First-principles data

crystal  symmetry  system  functional  remark  result
Nb$_{2}$Ir$_{3}$Ru$_{3}$  P$\bar{3}$m1  -  HSE06  -  calculated band gap E$_{g}$ 0.00 eV
Mo$_{5}$Cu$_{2}$  C2/m  -  BEEF-vdW  -  density of states within about 0.2 eV of the Fermi energy 0.730 states/eV per atom
Sr$_{2}$CaRuO$_{6}$  I4/m  -0.8% biaxial strain in the (001) plane  HSE12s  doubtful  calculated band gap E$_{g}$ 0.92 eV
Cr$_{3}$Sn  Pm$\bar{3}$n  -  PBEsol  -  lowest ω$_{opt}$(Γ) (< 0 if imaginary) 93.65 cm⁻¹
ZrNi$_{2}$Ge  P6$_{3}$/mmc  -  MS-PBEl  -  density of states within about 0.2 eV of the Fermi energy 0.699 states/eV per atom
Ti$_{2}$RuNiP$_{2}$  I$\bar{4}$2d  -  BLYP  -  electron effective mass 1.20 m_e
Si$_{3}$Sb$_{4}$  C2/m  at 7.5 GPa  PBEsol  -  mass density 6.720 g cm⁻³; mean nearest-neighbour (NN) spacing 2.628 Å; average first-shell bond length around the Si site 2.941 Å
Sc2PdSi2  C2/m  +2.4% uniaxial strain along [001]  PBEsol  -  cell volume per atom 17.1 Å³ per atom
MgZnSi  P63/mmc  -  PBEsol  without LO-TO splitting  highest optical phonon frequency at Γ 348 cm⁻¹
HfNiGe  P2$_{1}$/m  -  r2SCAN  -  calculated band gap E$_{g}$ 0.00 eV
TaWNb$_{2}$Si$_{4}$As$_{4}$  I4mm  on the lattice of TaWNb2Si4P4  r2SCAN  -  bulk modulus K 226 GPa
InGaSb2  P3m1  -  r2SCAN  -  lattice parameter along the a axis 4.473 Å; c lattice constant 7.399 Å; mass density 5.546 g cm⁻³; mean nearest-neighbour (NN) spacing 2.710 Å
K3RhClF5  Cm  -  vdW-DF-cx  doubtful  electron effective mass 3.84 m_e
Ag$_{4}$Ni$_{5}$  I4/mmm  -  MACE-MPA-0 (machine-learned potential)  -  G$_{Hill}$ 38.09 GPa; isotropic Young's modulus in the Voigt–Reuss–Hill (VRH) scheme 102.9 GPa; elastic tensor component C$_{11}$ 141.4 GPa; elastic tensor component C$_{12}$ 93.63 GPa; elastic tensor component C$_{13}$ 107.3 GPa; elastic tensor component C$_{33}$ 138.8 GPa
Cd2SnCuO4  Imm2  -  LDA  -  density of states within about 0.2 eV of the Fermi energy 0.292 states/eV per atom
CaFeIrGe$_{2}$  I$\bar{4}$m2  +1.5% biaxial strain in the (100) plane  MACE-MPA-0 (machine-learned potential)  -  cell volume per atom 17.9 Å³ per atom
CsRb2MnO4  I-4  on the lattice of CsRb2ReO4  PBEsol+U  -  maximum site-projected spin moment 1.875 μB
perovskite RbCaH$_{3}$  -  -  HSE03  -  electron effective mass 0.49 m_e
UZnGa  P63/mmc  -  r2SCAN  -  density of states within about 0.2 eV of the Fermi energy 0.765 states/eV per atom; spin polarization around the Fermi energy 27.01 %; maximum site-projected spin moment 2.466 μB
ZrMnPd$_{6}$  P4/mmm  -  HSE06  -  formation energy per atom -0.80 eV/atom
ScZrNO$_{2}$  I2$_{1}$2$_{1}$2$_{1}$  -  HSE06  doubtful: two programs disagree under PBEsol  formation energy per atom -2.84 eV/atom
Ta$_{5}$Nb  P$\bar{3}$m1  +1.5% uniaxial strain along [0001]  r2SCAN  -  density of states within about 0.2 eV of the Fermi energy 1.268 states/eV per atom; E$_{strain}$ 2.693 meV per atom; σ (uniaxial, tension positive) 2.937 GPa
Ta$_{2}$V$_{2}$Si$_{4}$As$_{3}$P  I4mm  -  r2SCAN+SOC  -  density of states within about 0.4 eV of the Fermi energy 0.243 states/eV per atom
Ca$_{5}$In$_{4}$Sn  P4/mmm  -  MACE-MPA-0 (machine-learned potential)  -  elastic tensor component C$_{44}$ 28.18 GPa; Poisson's ratio (Voigt–Reuss–Hill average) 0.253; v$_{L}$ (polycrystal) 3.573 km s⁻¹; speed of sound (shear waves, polycrystal) 2.054 km s⁻¹; θ$_{D}$ from elastic constants 221.3 K